crystal & case & functional & remark & bromine-zirconium distance in the transition-state geometry, for the bond that forms [angstrom] & titanium-fluorine distance in the transition-state geometry, for the bond that forms [angstrom] & Ti-Br separation at the saddle point (bond broken in the reaction) [angstrom] & F-Zr separation at the saddle point (bond broken in the reaction) [angstrom] & lower bound on the imaginary-mode wavenumber of the transition state [cm⁻¹] \\
\hline
β-phase ZrF4(100) & ligand transfer F* + TiBr4 → Br* + TiFBr3, which hands Br to a top Zr atom (originally bonded to 6 F), 1.54 nm² supercell & r²SCAN+rVV10 & the saddle may be that of another motion & 2.54 & 2.03 & 4.25 & 2.06 & 19 \\